First-principles data

r2SCAN run on amorphous phase of InGaZnO4 (3 K/ps quench), O atom (bonded to 2 In and 1 Ga; 3.08 Å from the defect) at interstitial H (charge +1; as a hydroxyl; nearest metals Ga at 2.3 Å, Ga at 2.4 Å, In at 2.6 Å, Ga at 3.0 Å and Ga at 3.0 Å) (remark: such values missed their lab check; a learned potential made the glass) finished: ¹⁷O C_Q = 6.00 MHz, electric field gradient asymmetry parameter = 0.19